DFT results

formula; case; method; O 2p share of the orbital emptied by vertical ionization [%]; F 2p share of the orbital emptied by vertical ionization [%]; H 1s share of the orbital emptied by vertical ionization [%]; root-mean-square radius of the orbital emptied by vertical ionization [Å]
gaseous HCOF; name: formyl fluoride; ωB97M-V//ωB97X-D3(BJ); 78; 9; 9; 1.2